Simulation summary

When gaseous CrCl2⁻ (sextet, anion of: chromium dichloride) is calculated with ωB97X-D3(BJ), the Cr–Cl distance (center to ligand) is 2.325 Å and the ∠Cl–Cr–Cl is 180 °.
We ran r2SCAN+rVV10 on ZrCp(NMe2)3 adsorbed on α-cristobalite SiO2(101) with 4.9 single silanols per nm² (coverage 0.61 per nm², intact) (remark: at best metastable, as a reacted form is lower in r2SCAN+rVV10) and found that its surface deformation energy is 0.69 eV, its energy cost of distorting the adsorbate from its free geometry to its adsorbed geometry is 0.24 eV, its interaction energy of adsorbate and substrate frozen in their adsorbed geometries is -2.07 eV and its dispersion component of the adsorption energy from the nonlocal correlation functional is -0.56 eV.
When the reaction SiIOC(CH3)(CHC(CH3)(O))* → SiOC(CH3)(CHC(CH3)(O))* + I* on Si-terminated NiSi2(111) is calculated with optB88-vdW//rev-vdW-DF2 (remark: the same calculation in rev-vdW-DF2 missed its lab check; close to its periodic image, so may depend on the cell's size), the activation energy from the adsorbed reactant is 0.25 eV.
When F adatom on Cl-terminated Si(100)-(2×1) (one Cl per dimer atom) (coverage 0.85 per nm²) is calculated with RPBE-D3//r2SCAN+rVV10 (remark: not checked against measurements; a bond of the surface opens), the electronic adsorption energy ΔE_ads, exothermic negative is -3.51 eV and the E_ads (vs. ½ F₂) is -2.53 eV.
We ran r2SCAN+rVV10 on one Cr atom on free-standing monolayer 1T-HfS2 with two S vacancies, one in each face and as close as they can be (at the transition state for passing through) (remark: the spin state depends on the k-mesh) and found that its local magnetic moment on the Cr atom from Hirshfeld partitioning is 4.17 μB and its N↑ − N↓ is 4 μB.
We ran ωB97M-V//ωB97X-D3(BJ) on the gas-phase dissociative electron attachment e⁻ + BMe2Et → BMe2 + C2H5⁻ (remark: not checked against measurements) and found that its thermochemical threshold Eth(0 K) is 4.56 eV.
We ran rev-vdW-DF2 on the band of the bend of OH bonded to two Hf (the higher in wavenumber of 2 such; 2 modes per cell) at the reacting site before the step O-H* + Hf(OMe)4 → O-Hf(OMe)3* + MeOH on OH-covered monoclinic HfO₂(1̄11) (2.3 terminal OH nm⁻², 2.3 bridging OH nm⁻²) (1.3 nm² cell) (remark: not checked against measurements) and found that its infrared intensity I⊥ (per cell, field perpendicular to the surface plane) is 1.4 km/mol.
When a free-standing (111) film of 5 cation layers cut from monoclinic (P21/c) Hf0.5Zr0.5O2 (Hf and Zr in alternate planes, with 1 NH3 taken up on each face per 49 Å² cell) is calculated with PBEsol on r2SCAN+rVV10 geometries (remark: not checked against measurements; sensitive to the arrangement of H), the magnitude of the vacuum potential step across the slab is 0.02 eV.
When 1T-ZrS₂ monolayer, free-standing, with adjacent upper-face and lower-face S vacancies at minimum separation and one Pd atom is calculated with rev-vdW-DF2 on r2SCAN+rVV10 geometries (remark: not checked against measurements; the empty opening is metastable), the energy barrier for passing through the monolayer from the landing site is 1.01 eV.
When an O vacancy near the SiO₂/Si(001) interface (model 2) (5.0 Å into the amorphous SiO2 from interface 1, total charge 0, reaction: Si-Si + H2O → Si-OH + H-Si) is calculated with r2SCAN + harmonic transition-state theory (remark: one path at one site in one model; may include a change elsewhere in the stack; only H's modes are counted, with one too many at the saddle; no tunnelling; not checked against measurements), the factor by which the forward reaction is faster with hydrogen than with deuterium at 125 °C is 1.9, the factor by which the forward reaction is faster with hydrogen than with deuterium at 400 °C is 1.4, the KIE (kH/kD) of the reverse reaction at 125 °C is 1.0 and the KIE (kH/kD) of the reverse reaction at 400 °C is 1.0.
We ran r²SCAN on an O atom (bonded to 3 Ga; 2.99 Å from the defect) at an O vacancy holding one H (charge -1; as H on metal; the missing O was bonded to 3 Ga; nearest metals Ga at 1.5 Å, Ga at 1.7 Å, Ga at 2.2 Å, Ga at 2.9 Å and Ga at 3.4 Å) in am-Ga₂O₃ (remark: such values missed their lab check; a learned potential made the glass; metals trap two of the electrons, and in HSE06 such forms are almost never as stable as charge +1; includes a lasting rearrangement of the glass) and found that its ¹⁷O C_Q is 3.43 MHz and its quadrupole asymmetry parameter η is 0.41.
When the gas-phase reaction of Ru(CO)₃ with N₂H₄ giving the oxidative-addition product Ru(NH₂)₂(CO)₃ is calculated with transition-state theory with Eckart tunneling on r2SCAN-D4//ωB97X-D3(BJ) (remark: the same calculation in ωB97M-V missed its lab check on rates; spin-contaminated; a lower saddle may exist; may be far slower at low pressure), the log₁₀ of the rate coefficient in cm³ molecule⁻¹ s⁻¹ at 100 °C in the high-pressure limit is -9.4, the log₁₀ of the rate coefficient in cm³ molecule⁻¹ s⁻¹ at 200 °C in the high-pressure limit is -9.8, the log₁₀ of the rate coefficient in cm³ molecule⁻¹ s⁻¹ at 300 °C in the high-pressure limit is -10.5 and the log₁₀ of the rate coefficient in cm³ molecule⁻¹ s⁻¹ at 400 °C in the high-pressure limit is -11.1.
When the gas-phase dissociative electron attachment e⁻ + BCl3(PMe3) → BCl2(PMe3)⁻ + Cl is calculated with PBE0-D3(BJ)//ωB97X-D3(BJ) (remark: not checked against measurements), the thermochemical threshold Eth(0 K) is 4.45 eV.
When an O atom (bonded to 3 Hf at 2.07 to 2.18 Å; 4.1 Å into the amorphous HfO2 from the electrode's outer plane) in a stack of TiN(001)/amorphous HfO₂/TiN(001) is calculated with r²SCAN (remark: one small model of the interface; the stack has a lower, rebuilt form), the oxygen net charge from Bader partitioning of the ground-state density is -1.33 e and the screening charge (electrons gained) on the core-hole atom in bands within roughly 1 eV of EF is 0.00.
We ran HSE06 ΔSCF on r2SCAN geometries on an O atom (neighbours Zn at 1.97 Å (which has 4 O), In at 2.10 Å (5 O), In at 2.29 Å (7 O), In at 2.34 Å (6 O); 2.83 Å from the defect) at interstitial H (charge -1; as H on metal; nearest metals Ga at 1.6 Å, In at 2.2 Å, Ga at 3.0 Å, Zn at 3.0 Å and Ga at 3.3 Å) in amorphous In-Ga-Zn oxide (In:Ga:Zn = 2:3:1) (remark: not checked against measurements; a learned potential made the glass; usually not the lowest form at this charge; includes a lasting rearrangement of the glass; without the cell's charged background, about 0.2 eV higher per unit of positive charge) and found that its oxygen 1s core-level binding energy minus its mean value in the film without defects is -1.24 eV.
We ran ωB97M-V//ωB97X-D3(BJ) on the gas-phase dissociation MoCp(allyl)(CO)⁻ → MoCp(CO) + allyl⁻ (remark: not checked against measurements; a ground state's spin is unsure) and found that its 0 K dissociation energy is 4.17 eV.
We ran r2SCAN+rVV10 on Ga-Y co-doped wurtzite AlN with 16.7% Ga and 16.7% Y on the cation sites (stress-free, one quasi-random Al32Ga8Y8N48 cell) and found that its piezoelectrically stiffened longitudinal sound velocity along the c axis is 8.76 km/s.
We ran PW6B95-D3(BJ)//ωB97X-D3(BJ) on the gas-phase reaction TiCl4 + Si(CH3)(OSiH3)3 → Ti(CH3)Cl3 + SiCl(OSiH3)3 (second reactant: a molecular model of a methyl; surface modeled: a low-k organosilicate) (remark: not checked against measurements; another of the model's groups binds in the highest saddle, which may lie too low) and found that its enthalpic barrier at 298 K from infinitely separated reactants along the singlet reaction path is 142.4 kJ/mol.
We ran r2SCAN+rVV10 on Cr adatom on freestanding h-BN monolayer with a B vacancy, biaxially stretched by 6% (where it lands, in a periodic sheet of 71 atoms) and found that its HOMO energy relative to the vacuum level on the atom's side is -5.42 eV and its lowest unoccupied level relative to vacuum on the atom side is -2.98 eV.
When C_Si in WSi₂(112) (tetragonal phase, Si termination, depth 0.5 Å) (C relaxes off the site) is calculated with rev-vdW-DF2, the vertical position of C above the clean surface's outermost atoms is -1.13 Å, the C offset from the lattice site is 0.91 Å, the distance between C and the closest Si atom is 1.92 Å, the distance between C and the closest W atom is 2.10 Å, the Bader charge of the carbon atom is -1.45 e and the maximum host-atom displacement is 0.31 Å.
We ran r2SCAN ΔSCF on r2SCAN+rVV10 geometries on a C atom (bonded to 2 O and C) of intact adsorbed acetic acid on clean Rh(111) surface (coverage 1.01 per nm²) (remark: not checked against measurements) and found that its work-function-corrected C 1s BE shift (adsorbate-free surface Φ added) relative to C bonded to 2 O and C in gas-phase AcOH is -2.42 eV, its initial-state contribution to the C 1s core-level shift relative to C bonded to 2 O and C in gas-phase AcOH (work function of the adsorbate-free surface added) is 1.58 eV and its ΔBE_final-state(C 1s) relative to C bonded to 2 O and C in AcOH(g) after adding Φ of the adsorbate-free surface is -4.00 eV.
We ran r²SCAN on the (102)-oriented twin boundary within monoclinic ZrO₂ (remark: not checked against measurements) and found that its separation energy is 1.97 J m⁻².
We ran one-shot HSE06 on r2SCAN+rVV10 orbitals and geometries on a free-standing (110) film of 11 cation layers cut from zinc blende (F-43m) GaN (indexed on a 4.5 × 4.5 × 4.5 Å cell, bare) (remark: not checked against measurements; the k-mesh can miss a band edge) and found that its mean ionization potential (IP) of the top and bottom surfaces is 6.56 eV, its average electron affinity (EA) of the top and bottom surfaces is 3.78 eV and its computed energy band gap (counting any surface states) is 2.8 eV.
When SiH3Cl adsorbed on a-Si₂N₂O with NH₂, OH and NH surface densities of 1.7, 3.4 and 3.4 nm⁻² (1.18 nm² cell, gas at 10 Pa) is calculated with transition-state theory on ωB97M-V//r2SCAN+rVV10 (remark: not checked against measurements; one patch of a glass that a learned potential made; the slab has a lower form), the common logarithm of the fraction of sites occupied by the intact molecule at equilibrium at 250 °C, disregarding reactions is -7.7.